{"compound": "Ta substituting for Ru at the Σ3 (111)[11̄0] symmetric tilt grain boundary in RuAl with the CsCl structure", "system": "solute on the Ru site 2.6 Å away from the interface plane, boundary area of 0.62 nm² per solute atom", "method": "DFT-r2SCAN", "remark": "not checked against measurements", "E_seg relative to a substitutional site in bulk RuAl (negative if bound) [eV]": -0.34}